{"compound": "unpassivated, adsorbate-free Si(001) surface, 2×1", "system": "reaction GeH4(g) → GeH3* + H* (dissociative adsorption; GeH3 goes to the P atom and H to the Si atom) at the two atoms of one dimer (bare Si and bare P), 2.36 nm² surface cell", "method": "RPBE//r²SCAN+rVV10", "remark": "not checked against measurements", "binding energy before reaction (negative if bound) [eV]": 0.17, "reaction energy relative to the separated reactants [eV]": -1.01}
{"compound": "bare Mo(110) surface", "system": "surface Mo atom (bonded to 10 Mo, and to N of the adsorbate; 0.2 Å above the adsorbate-free surface's top heavy atom; one of 3 alike) beside intact adsorbed HfCp(NMe2)3, adsorbed at a surface density of 0.89 × 10¹⁴ per cm²", "method": "r²SCAN on r²SCAN+rVV10 geometries", "Mo Bader charge (ground state) [e]": 0.17, "Bader atomic charge q(Mo) in the core-hole final state, hole charge counted [e]": -0.28, "spread of the Mo 3d5/2 initial-state shifts across like atoms (highest minus lowest) [eV]": 0.09}